Computed values

With r2SCAN meta-GGA, we obtain for the Ag-decorated Σ5 (310)[001] symmetric tilt grain boundary in bcc Mo (on Mo sites, solute coverage 1.27 atoms/nm²) a shortest Ag-Mo distance of 2.67 Å, a Bader charge of the Ag solute of -0.56 e and an expansion normal to the boundary, relative to the clean one of 0.02 Å.